Computed values

Calculations on Y3Ni2Al7 [R-3m] with GGA-PBE yield a formation energy from the elements of -0.58 eV atom⁻¹. Calculations on LaLuO3 [P63/mmc] with MACE-MPA-0 (machine-learned potential) (remark: without LO-TO splitting) yield an ω_max(Γ) of 576 cm^-1. With GGA-PBEsol, we obtain for γ-nickel a near-Fermi-level density of states (DOS, window half-width ≈ 0.2 eV) of 1.627 states/eV per atom, an average Fermi velocity of 2.935 10⁵ m/s, a near-EF spin polarization of -79.38 %, a shear modulus (VRH average) of 111.1 GPa, a Hill Young's modulus EH of 286.8 GPa and an elastic modulus C11 of 320.3 GPa. Experimentally, it has a shear modulus of 76 GPa (typical value), a Young's modulus of 205 GPa (bulk) and a C11 of 250.8 GPa (fcc, single crystal, 300 K). Calculations on MgZn5O6 [R3] (+3% biaxial strain in the (10-10) plane) with GGA-PBEsol yield an electron effective mass of 0.17 m₀.